Computed values

Q: What does HSE06+D3(BJ) give for 3R-WS2 (R3m, #160) (+2.4% axial strain in the [1-100] direction)?
A: The calculated electronic band gap is 1.40 eV.
Experiment gives unstrained WS2 (3R, R3m) an optical gap of 2.07 eV.

Task: estimate the OFR2 result for PtNi4Al5 (P4/mmm, #123).
Answer: calculated electronic band gap 0.00 eV

Task: estimate the HSE06 result for Cd4BeTe5 (R3m, #160) (+1% axial strain in the [0001] direction).
Answer: calculated electronic band gap 1.68 eV

Task: estimate the MGGAC result for Mn2NiPt9 (P-3m1, #164).
Answer: calculated electronic band gap 0.00 eV

Task: estimate the DD-RSH-CAM result for MgO (P63/m, #176).
Answer: calculated electronic band gap 7.28 eV
In experiments on MgO (Fm-3m), the band gap is 8.0 eV (probably optical gap).

Q: What does optB86b-vdW give for BiBr3 (C2/m)?
A: The calculated electronic band gap is 2.65 eV.

Q: What does HSE06 give for HfRhAs (F-43m, #216) (using the TiRhAs cell parameters)?
A: The calculated electronic band gap is 1.76 eV.

Q: What does HSE06 give for SiGe5N8 (Cc)?
A: The calculated electronic band gap is 4.34 eV.

Q: What does HSE06 give for BaLa2ZrO6 (R3, #146)?
A: The calculated electronic band gap is 5.47 eV.

Task: estimate the TASK result for Al2AsSb (P3m1, #156) (at 1.5 GPa).
Answer: calculated electronic band gap 1.68 eV

Task: estimate the AM05+U+SOC result for CoPt3O6 (Cmmm, #65) (at 4 GPa) (remark: not the ground state).
Answer: calculated electronic band gap 0.29 eV

Q: What does HSE06 give for MgPb2HgTe4 (Pm, #6)?
A: The calculated electronic band gap is 0.99 eV.

Q: What does HSE06 give for Ba2AuCuAl6 (R-3m, #166)?
A: The calculated electronic band gap is 0.00 eV.

Task: estimate the HSE06 result for Zr2TiGa (P4/mmm, #123) (using the Zr2TiSn cell parameters).
Answer: calculated electronic band gap 0.00 eV

Task: estimate the SCAN+rVV10 result for InGaO3 (Cmc21, #36).
Answer: calculated electronic band gap 2.02 eV
Experiment gives InGaO3 (β-Ga2O3 type, C2/m) a band gap of 3.3 eV (approximate).

Task: estimate the DSH result for NaCdPTe4 (I-4, #82).
Answer: calculated electronic band gap 2.01 eV

Q: What does HSE06 give for Li2CdSiSe2Te2 (Fmm2, #42)?
A: The calculated electronic band gap is 1.82 eV.

Task: estimate the HSE06 result for Cd2Hg2SeS2Te (Pm) (+2% uniaxial strain along [010]).
Answer: calculated electronic band gap 0.40 eV

Q: What does HSE06+D3(BJ) give for SbSeCl (P63mc, #186)?
A: The calculated electronic band gap is 1.36 eV.

Q: What does RS-DDH give for CaGeCl4 (C2/m, #12)?
A: The calculated electronic band gap is 4.81 eV.

Task: estimate the HSE06 result for ScPd5S (P4/mmm, #123).
Answer: calculated electronic band gap 0.00 eV

Q: What does HSE06 give for La4NiAl3 (Pmm2)?
A: The calculated electronic band gap is 0.00 eV.

Task: estimate the RS-DDH result for Cs3NaMoWO8 (P3m1, #156) ((0001) in-plane biaxial strain of -0.5%).
Answer: calculated electronic band gap 7.89 eV

Task: estimate the r²SCANh result for SrCa5Ge2O2 (I4/mmm, #139).
Answer: calculated electronic band gap 0.45 eV